Simulation summary

formula & symmetry & system & theory & remark & result \\
\hline
AuAg$_{3}$S$_{2}$(010) surface & Ibam, orthorhombic & 6.3 Å thick layer & HSE06 hybrid DFT & - & VBM depth below vacuum 5.55 eV \\
Mg2Ir5CuB2 & P4/mbm & Zn substituting for Ir (4-fold site), 1 in 20 & optPBE-vdW & doubtful & DOS within ~0.4 eV of E$_{F}$ 0.432 states/eV per atom \\
Ta$_{4}$SrBa$_{4}$O$_{15}$ & P-3m1, trigonal & - & SevenNet-l3i5 (machine-learned potential) & - & formation energy -3.02 eV per atom \\
CuAg$_{6}$(10-11) surface & R-3, rhombohedral & 14.2 Å thick layer & PET-OMAD-S (machine-learned potential) & - & surface energy γ 1.29 J m⁻² \\
Cu$_{2}$C$_{3}$S$_{3}$ & P-1, triclinic & Bi$_{\mathrm{Cu}}$ defect (site 1 of 3), 25% Bi doping & DFT (PBEsol) & - & DOS within ~0.4 eV of E$_{F}$ 0.247 states/eV per atom \\
Ga$_{4}$InIrY & P4/mmm, tetragonal & neutral In$_{\mathrm{Ga}}$ defect, 28 atoms/cell & r2SCAN+D3(BJ)+SOC & - & DOS within ~0.4 eV of E$_{F}$ 0.279 states/eV per atom \\
Zn$_{3}$S$_{2}$Te & Imm2, orthorhombic & - & HSE06 hybrid DFT & - & cell volume per atom 22.7 Å³/atom \\
ordered Ga$_{0.2}$Al$_{0.8}$N(001) surface & Immm, orthorhombic & 7.2 Å thick layer & HSE06 hybrid DFT & - & calculated E$_{g}$ (direct) 1.770 eV \\
AlGa$_{7}$TeSe$_{7}$ & P3m1, trigonal & neutral V$_{\mathrm{Se}}$ defect (site 6 of 7), 48 atoms/cell & r2SCAN+D3(BJ) & - & calculated width of the largest electronic gap close to E$_{F}$ 0.514 eV; calculated E$_{LUMO}$ − E$_{HOMO}$ 0.514 eV \\
quadruple perovskite Cu$_{3}$Cr$_{4}$LaO$_{12}$ & - & B$_{\mathrm{O}}$ defect, site fraction 1/24 & r2SCAN+rVV10 & doubtful: it includes the strain energy of another functional's geometry & substitution energy E$_{sub}$ 5.67 eV \\
NaN$_{3}$(10-10) surface & R-3m, rhombohedral & 5.3 Å thick layer & DFT (PBEsol) & - & surface energy γ 0.43 J m⁻² \\
Co$_{3}$Si$_{2}$Ge & P-3m1, trigonal & - & HSE06 hybrid DFT & - & DOS within ~0.4 eV of E$_{F}$ 0.139 states/eV per atom; spin polarisation of the electronic states near the Fermi level 30.93 %; largest atomic spin magnetic moment 1.049 Bohr magnetons \\
TaH$_{2}$(111) surface & Fm-3m, cubic & 10.4 Å thick layer & HSE06 hybrid DFT & - & electron work function 4.07 eV \\
V5W2Cr & I4/mmm & - & HSE06 hybrid DFT & - & calculated electronic band gap 0.00 eV \\
InSbTe2 & R3m & (11-20) surface, 10.7 Å film & WC & - & VBM depth below vacuum 4.09 eV \\
SmRhO3 & Pnma & - & HSE12 & - & calculated electronic band gap 3.00 eV \\
Al$_{5}$GaSrBa$_{4}$ & P-6m2, hexagonal & neutral V$_{\mathrm{Ga}}$ defect, 44-atom cell, μ$_{i}$ = μ$_{i}$(pure element) & SevenNet-0 (machine-learned potential) & - & formation energy E$_{f}$ 0.40 eV \\
fcc Ir & Fm-3m & neutral Ir interstitial, 27-atom cell & BLYP & - & DOS within ~0.4 eV of E$_{F}$ 0.960 states/eV per atom \\
Ta$_{2}$Ba$_{4}$O$_{9}$ & P6$_{3}$/m, hexagonal & Cd$_{\mathrm{Ta}}$ defect, site fraction 1/4 & r2SCAN+D3(BJ) & - & cell spin magnetic moment 3 Bohr magnetons; largest atomic spin magnetic moment 0.611 Bohr magnetons \\
In$_{3}$AuSr$_{3}$Ge$_{2}$ & P-62m, hexagonal & - & PET-OMAD-S (machine-learned potential) & - & cell volume per atom 25.3 Å³/atom \\
Si$_{2}$Te$_{2}$I & P-1, triclinic & Ge$_{\mathrm{Si}}$ defect (next to 1 Si and 3 Te), site fraction 1/12 & HSE06+D3(BJ) & - & calculated width of the largest electronic gap close to E$_{F}$ 1.587 eV; calculated E$_{LUMO}$ − E$_{HOMO}$ 1.587 eV \\
Ba2CaF6 & Immm & Cs substituting for Ba, 1 in 8 & r2SCAN+D3(BJ)-ATM & - & substitution energy E$_{sub}$ 7.35 eV \\
AuRbTe & P6$_{3}$/mmc, hexagonal & Ba$_{\mathrm{Rb}}$ defect, site fraction 1/8 & HSE06 hybrid DFT & - & calculated E$_{LUMO}$ − E$_{HOMO}$ 0.000 eV \\
LaTa2Ru3 & P4/mmm & - & PET-OMAD-S (machine-learned potential) & - & cell volume per atom 17.5 Å³/atom \\
Ni$_{4}$Pd & - & (110) film, film thickness ~9 Å, {100}-oriented with respect to the parent cubic axes & DFT (PBEsol) & - & DOS within ~0.2 eV of E$_{F}$ 1.688 states/eV per atom; spin polarisation of the electronic states near the Fermi level -77.22 %; largest atomic spin magnetic moment 0.815 Bohr magnetons \\
YPd5Si & P4/mmm & neutral Si-on-Pd antisite (11-fold site), 28-atom cell, from the pure elements & HSE06 hybrid DFT & doubtful: it includes the strain energy of another functional's geometry & formation energy E$_{f}$ 2.24 eV \\
NbNiO$_{4}$ & C2/m, monoclinic & - & r2SCAN meta-GGA & - & formation energy -2.04 eV per atom \\
SnGe4S3Te2 & I4mm & - & r2SCAN meta-GGA & - & cell volume per atom 24.5 Å³/atom \\
InSbSSe$_{2}$ & P3m1, trigonal & sheet, 1 ML & rVV10 & - & cleavage energy 0.39 J m⁻² \\
Rb2ZrF6 & P-3m1 & S substituting for F, 1 in 18 & r2SCAN+rVV10 & doubtful: it includes the strain energy of another functional's geometry & substitution energy E$_{sub}$ 5.82 eV \\
Ca2CuFeO3S & P4/nmm & (100) surface, 7.5 Å film & HSE06 hybrid DFT & doubtful & electron affinity 3.06 eV \\
WNb$_{2}$Si$_{3}$Ge$_{3}$ & C2, monoclinic & - & mBEEF & - & cell volume per atom 14.6 Å³/atom \\